When ordered CsRbAgIn2.5Ga0.5Te6 in C2/c (temperature: 300) is calculated with DFT-r2SCAN, the κ_L,c(300 K) from DFT (r2SCAN) + phonon BTE is 0.18 W m⁻¹ K⁻¹. We ran phonons alone in r2SCAN, at 300 K on B1 S3 Sc4 in I4/mmm (spin-orbit: if heavy) and found that its resistivity due to electron-phonon scattering at 300 K is 24.19 uOhm cm and its electron λ_mfp (300 K, r2SCAN, any SOC correction applied) is 10.1 nm. We ran DFT-HSE06 on ordered In0.25Ga1.75O3 in P-1 and found that its calculated band gap in the presence of spin-orbit coupling is 3.93 eV, its ρ is 6.02 g/cm^3 and its formation energy with respect to competing phases is 7 meV per atom. When the (01-15) face of B2 C1 Ta2 in R-3m is calculated with DFT-r2SCAN, the surface energy is 1.8 J/m^2. We ran r2SCAN+U on RaNiO(O2) in Cmc21 (no spin) and found that its ρ is 6.90 g/cm^3. When Bi1 S3 Sb1 in Pnma is calculated with a photodiode's simulation (drift-diffusion, with HSE06's gap and carriers and r2SCAN's spectrum), the photodetector bandwidth is 0.79 GHz, the bandwidth-efficiency product is 0.03 GHz, the saturation photocurrent density is 830.9 A/cm² and the quantum efficiency η at λ = 850 nm is 3 %. We ran r2SCAN+rVV10 on Mg3 S4 V1 in P6_3/mmc and found that its bulk modulus is 86 GPa. When GeSe in Cmcm is calculated with rev-vdW-DF2, the net magnetic moment μ is 0.0 μB/atom. We ran DFT-r2SCAN on Co3 Cr1 O6 in R3 and found that its volume is 9 Å³/atom. When Au1 P1 Ra2 in Fm-3m is calculated with DFT-r2SCAN, the formation enthalpy is -0.9 eV/atom. We ran r2SCAN+rVV10 on alpha-Na3PS4 and found that its ρ is 2.28 g/cm^3, its formation energy with respect to competing phases is -51 meV per atom and its atomisation energy per atom is 3.47 eV/atom. When Na3PS4 (cubic, I-43m) is measured, the density is 2.2 g/cm³ (approximate value). When cubic Hf3N4 is calculated with G0W0 from r2SCAN (with r2SCAN's spin-orbit coupling added), the calculated ΔE_g (direct minus fundamental, SOC-corrected G0W0) is 0.00 eV.